DFT results

Rh adatom on Ta(100) by r2SCAN+rVV10 → energy change for site exchange with a surface atom 1.620 eV
p(2×2) asymmetric-dimer reconstruction of clean Si(100), O atom (in C3H9OSi; bonded to Si, and to Si of the surface) of reacted SiMe3(OMe) (split into C3H9OSi (on Si) and CH3 (on Si)), adsorbed at a surface density of 0.85 × 10¹⁴ per cm² by r2SCAN on r2SCAN+rVV10 geometries (remark: other products may be lower) → Bader atomic charge q(O) in the electronic ground state -1.65 e, final-state partial charge on O from Bader analysis, including the charge of the core hole -0.95 e, Bader electrons gained by the adsorbate upon core-hole creation (overestimates the charge transfer) 0.20
CoSi2 (cobalt disilicide) [Fm-3m, #225], (311) slab, outer planes as cut: Si/Si/Co/Si at depths of 0.0/0.8/1.2/1.6 Å by rev-vdW-DF2 (remark: not checked against measurements) → workfunction 4.9 eV; vs expt.: CoSi2 (Fm-3m): work function = 4.62 eV (polycrystal)
a free-standing (100) film of 7 cation layers cut from monoclinic (P21/c) Hf0.5Zr0.5O2, Hf and Zr in alternate planes, bare by HSE06 on r2SCAN+rVV10 geometries (remark: not checked against measurements; the k-mesh can miss a band edge) → electron affinity (E_vac − bulk EC), higher-E_vac face 3.21 eV, EA (bulk band edge, lower-vacuum-level surface) 2.96 eV
polar o-Hf0.5Zr0.5O2 with 6.25% of the cations replaced by Er and 1.56% of the O sites left vacant as compensation, Hf15Zr15Er2O63 SQS (one configuration), (001) film, in-plane strain +2% biaxial, single domain, long axis labelled 1, polarization axis labelled 3 with its sense taken from the fluorite parent by DFT (LDA) (remark: not checked against measurements) → stiffness matrix element C44 82 GPa, stiffness matrix element C55 74 GPa, stiffness matrix element C66 104 GPa
a-InGaZnO (In:Ga:Zn = 3:1:2), In atom (bonded to 5 O at 2.11 to 2.28 Å), pristine, quenched model 4 by HSE06 on r2SCAN geometries (remark: such values missed their lab check, which had only other elements; a learned potential made the glass) → ¹¹⁵In NMR quadrupolar coupling parameter C_Q 102 MHz
clean (110) surface of tungsten, surface W atom (bonded to 10 W, and to N and Sn of the adsorbate; 0.1 Å above the adsorbate-free surface's top heavy atom; one of 3 alike) beside reacted Sn(NMe2)4 (split into C4H12N2Sn (on W) and 2 × C2H6N (on W)), adsorbed at a surface density of 0.88 × 10¹⁴ per cm² by r2SCAN on r2SCAN+rVV10 geometries (remark: other products may be lower) → Bader atomic charge q(W) in the electronic ground state 0.26 e, final-state partial charge on W from Bader analysis, including the charge of the core hole -0.32 e
intermediate in the aqueous cleavage of the Si-O bond of Si(OH)-O at a bridgehead of the cage Si(OSiH2O)3SiH (a cluster model of SiO2) by HF with H3O⁺, 3 further explicit waters, etchant at 1 mol/L, its parts already together, associative path; at this point: adduct by B3LYP-D4/C-PCM → distance between the central Si and the leaving O 1.801 Å, Si-F bond length (entering group) 1.705 Å, angle subtended at the central atom by the added group and the leaving group 174 °
1T-HfS2 [P-3m1], interstitial Mo by DFT-HSE06 (remark: a lower state may be missing; a less sure level; this method missed its lab check on levels) → luminescence band width at 300 K for capture of an electron by the defect with charge +3 0.35 eV
ferroelectric LiTaO3 [R3c], Mg on Ta's site by DFT-r2SCAN (remark: the spin is unsure) → number of unpaired electrons in the +3 charge state 2, number of unpaired electrons in the +1 charge state 0.0, number of unpaired electrons in the 0 charge state 1, number of unpaired electrons in the -1 charge state 0.0, number of unpaired electrons in the -3 charge state 0.0
amorphous HfO2 with 6.7 OH per 100 Å² of surface, reaction O-H* + HfCp2Cl2 → O-Hf(C5H5)Cl2* + CpH (HfCp2Cl2 = dichlorobis(cyclopentadienyl)hafnium), cell footprint 1.19 nm², gas pressure set to 10 Pa by transition-state theory on optB88-vdW//r2SCAN+rVV10 (remark: r2SCAN+rVV10 missed its lab check on sticking probabilities; one patch of a glass that a learned potential made; with estimated vibrations) → log10(net TOF / s⁻¹) at 150 °C, without competing reactions 2.3, log10(net TOF / s⁻¹) at 250 °C, without competing reactions 3.6, log10(net TOF / s⁻¹) at 350 °C, without competing reactions 3.0, log10(net TOF / s⁻¹) at 450 °C, without competing reactions 2.3
the gas-phase ligand exchange YCl3 + Al(CH3)3 → Y(CH3)Cl2 + Al(CH3)2Cl by ωB97X-D3(BJ) → length of the reacting Y–Cl bond in the first reactant 2.43 Å, Y-Cl Mayer BO (reacting bond, reactant 1) 1.02, Hirshfeld partial charge on the Y atom of the first reactant 0.87 e, R_Al–C (reacting bond in reactant 2) 1.96 Å, Al–C Mayer bond order in the second reactant (reacting bond) 1.05, q_Hirshfeld(Al) in reactant 2 0.59 e
polar o-ZrO2 co-doped with cation-site Nb (12.5%) and anion-site N (6.25%), zero external stress, random alloy modelled by one Zr28Nb4O60N4 SQS by r2SCAN+rVV10 → effective CN of Nb 6.4, average length of bonds to Nb 2.068 Å, effective CN of Zr 6.7, average length of bonds to Zr 2.147 Å, effective CN of O 3.3, average length of bonds to O 2.136 Å
NH3 + I → NH2 + HI reaction with all species adsorbed on Co(0001) by optB88-vdW//rev-vdW-DF2 (remark: not checked against measurements) → reaction energy with each species adsorbed separately 2.01 eV
HCOOH on CO-precovered Ru(0001) (5.9 CO/nm²), 1.02 nm² surface supercell by rev-vdW-DF2 (remark: this method missed its lab check on clean surfaces) → E_ads (negative if bound) -1.05 eV, adsorption energy relative to that on the clean surface (positive = destabilized) -0.21 eV
gas-phase reaction Si(OCH3)3(CH2CH2CH3) + Si(O)(OSiH3)3 → Si(OCH3)3(CH2CH2CH2) + Si(OH)(OSiH3)3, second reactant: a molecular model of a non-bridging oxygen, which is an Si-O radical; surface modeled: silica by PBE0-D3(BJ)//ωB97X-D3(BJ) (remark: not checked against measurements) → enthalpy barrier at 298 K with respect to the free reactants on the doublet potential energy surface -38.9 kJ/mol
amorphous In-Ga-Zn oxide (In:Ga:Zn = 2:1:2), In atom (bonded to 5 O; 3.73 Å from the defect) at interstitial H (charge -1; as H on metal; nearest metals Zn at 1.8 Å, In at 1.9 Å, Zn at 2.4 Å, In at 3.3 Å and Zn at 3.4 Å) by HSE06 on r2SCAN geometries (remark: such values missed their lab check, which had only other elements; a learned potential made the glass; usually not the lowest form at this charge) → ¹¹⁵In NMR quadrupolar coupling parameter C_Q 173 MHz
antimony-doped SnO2 (P42/mnm) with [Sb_Sn] = 8.6×10²⁰ cm⁻³ (3.12% of that sublattice), periodic dopants in charge state q = 0, undoped lattice parameters from r2SCAN, w/o SOC by DFT-r2SCAN (remark: not checked against measurements) → EF relative to the CB edge (undoped host, equal number of excess electrons, jellium countercharge) 1.117 eV
uncovered, distorted (100) face of TaN in its cubic phase, Cl atom (bonded to Ta of the surface) of reacted SiMe3Cl (split into C3H9Si (on Ta) and Cl (on Ta)), adsorbed at a surface density of 0.65 × 10¹⁴ per cm² by PBEsol ΔSCF on r2SCAN+rVV10 geometries (remark: its lab check passed, but had no case like this; the thin slab distorts; the surface is metastable, as it has a lower form; the slab is probably too thin, so it may be 0.4 eV off; other products may be lower) → Cl 2p3/2 core-electron binding energy (CEBE) from EF on a scale anchored to one measured line 198.44 eV
gas-phase ion-pair formation e⁻ + Ga(NEtMe)2 → Ga(NEtMe)⁺ + NEtMe⁻ + e⁻ by r2SCAN-D4//ωB97X-D3(BJ) (remark: not checked against measurements) → thermodynamic threshold energy at 0 K 7.75 eV
dehydrated amorphous SiO2 with 1.4 free OH groups per nm² and strained, exposed Si atoms, reaction Ru(tmm)(CO)3 → Ru(tmm)(CO)2* + CO (Ru(tmm)(CO)3 = tricarbonyl(trimethylenemethane)ruthenium), 1.45 nm² surface unit cell by rev-vdW-DF2//r2SCAN+rVV10 (remark: r2SCAN+rVV10 missed its lab check on barriers; a lower path may exist; one patch of a glass that a learned potential made; the slab has a lower form) → barrier height measured from the adsorbed state 1.85 eV, transition-state energy referenced to the reactants at infinite separation 1.29 eV
single F atom inserted into amorphous Ti42Si8N50, in one cell, at the highest saddle of the easiest endless path, with nearby atoms Si 1.71, Ti 2.23, Ti 2.40, Ti 2.42 Å away, without zero-point energy by PBEsol on rescaled r2SCAN geometries (remark: not checked against measurements; a most stable site has a host atom moved to another place, and a lower one may have been missed; for H in metallic glasses such barriers are mostly above the measured ones; a learned potential made the glass) → Ea,diff 2.39 eV
sp²-bonded amorphous phase of BN, reaction B-N + H2 → B-H + H-N of one molecule with one B-N bond, attack on B bonded to 3 N, cleaving one typical 1.44 Å bond to N that links 3 B, at 110° and 119° to that bond by r2SCAN+rVV10 (remark: not checked against measurements; the glass is a bond-switching model) → energy of the molecular precursor state relative to the gas-phase molecule plus the empty glass -0.07 eV
the reaction CH2NH2* → CH2* + NH2* on Ni-terminated δ-Ni2Si(100) (axes b < a < c) by rev-vdW-DF2 (remark: this method missed its lab check) → transition-state energy relative to the adsorbed reactant 1.17 eV
Cu2O(100) with 5.6 bridging OH/nm² (model of native copper oxide), reaction O-H* + Ru(tmm)(CO)3 → O-Ru(CO)3(tmm·H)* (Ru(tmm)(CO)3 = tricarbonyl(trimethylenemethane)ruthenium) at a full inhibitor layer of (dimethylamino)trimethylsilane (bound by SiMe3(NMe2) + H* → SiC3H9* + C2H7N; 2.8 per nm²), cell footprint 1.43 nm², gas pressure set to 10 Pa by transition-state theory on r2SCAN+rVV10 (remark: not checked against measurements; from a constrained structure, not a true saddle; the final products' energy is unknown; with estimated vibrations) → log10(net TOF / s⁻¹) at 150 °C, without competing reactions -41.6, log10(net TOF / s⁻¹) at 250 °C, without competing reactions -33.8, log10(net TOF / s⁻¹) at 350 °C, without competing reactions -28.5
Nb-doped InGaZnO4 (R3m, 11.1% of In sites substituted, 1.4×10²¹ cm⁻³), crystalline, Ga and Zn in distinct layers, ordered neutral dopants, lattice constants fixed at pristine r2SCAN values, dopant site symmetry m, SOC neglected by DFT-r2SCAN (remark: not checked against measurements; another form is close in energy, and other methods may prefer it; the mass is rough, as the band is strongly mixed) → Fermi-surface band velocity as a fraction of the undoped band's, corrected for folding by the dopant superlattice 0.79
MgCl2 (bulk) [R-3m], etch reaction MgCl2(s) + 2 CH4(g) → Mg(CH3)2(g) + 2 HCl(g) by ωB97M-V//r2SCAN+rVV10 (remark: only r2SCAN+rVV10 has a lab check's verdict) → ΔE_rxn per atom removed (overall reaction) 7.24 eV
InGaZnO4 in the amorphous phase, O atom (bonded to 2 In, 1 Ga and 1 Zn; 3.07 Å from the defect) at interstitial H (charge -1; as a hydroxyl; nearest metals Zn at 2.6 Å, Zn at 2.7 Å, In at 2.7 Å, In at 2.9 Å and Zn at 3.4 Å) by DFT-r2SCAN (remark: not checked against measurements; a learned potential made the glass; it may ionize in a larger cell; metals trap two of the electrons, and in HSE06 such forms are almost never as stable as charge +1; without the cell's charged background, about 0.2 eV higher per unit of positive charge; with the core hole its sign may differ) → initial-state O 1s core-level shift (CLS) from the mean O binding energy in the defect-free film -0.02 eV, defect-induced initial-state shift in the O 1s binding energy of the same atom -0.28 eV
one Cr atom on free-standing pristine monolayer InSe, at the transition state for passing through by r2SCAN+rVV10 (remark: the top is a crossing of two electronic states) → absolute out-of-plane displacement from the sheet mid-plane 1.06 Å, Bader effective charge of Cr, positive for electron loss 0.68 e, Hirshfeld spin population of Cr, N↑ − N↓ 3.97 μB, total spin moment of the cell 4 μB, minimum Cr–Se distance 2.70 Å, minimum Cr–In distance 2.72 Å
a-InGaO (In:Ga = 1:1), O atom (neighbours Ga at 1.84 Å (which has 4 O), In at 2.02 Å (4 O), In at 2.25 Å (5 O)), undefected host, quenched structure no. 4, broadening width 1 eV, energies corrected to reproduce the experimental peak in ZnO by r2SCAN with half a core hole (remark: such values missed their lab check; a learned potential made the glass) → O K-edge onset energy (σ = 0.25 Mb) 531.42 eV, center of mass of the O K-edge XAS spectrum between 528 and 548 eV 538.89 eV, location of the 1st of 4 maxima in the O K-edge absorption cross-section 532.8 eV, O K-edge absorption peak energy (2nd of 4 peaks) 536.7 eV, oxygen K-edge NEXAFS peak position (3rd peak out of 4) 540.5 eV, E_peak (O K-edge XAS, peak 4 of 4) 547.0 eV
rutile TiO2 with 2 Ti replaced by La and 1 oxygen vacancy in a supercell of 8 formula units, most stable arrangement found, (001)-oriented film, -2% in-plane biaxial strain, P1 symmetry, axes of the ideal rutile cell, a ≤ b by DFT-PBEsol (remark: the same calculation in PBEsol on the r2SCAN+rVV10 structure missed its lab check; the rutile cell is partly reconstructed) → electronic contribution to the permittivity along a 4.97, bb component of the electronic dielectric tensor 5.02, ε∞ along c 5.38
gas-phase ion-pair dissociation e⁻ + SnBrI → SnBr⁺ + I⁻ + e⁻ by B2GP-PLYP-D3(BJ)//ωB97X-D3(BJ) (remark: not checked against measurements) → thermodynamic threshold energy at 0 K 6.88 eV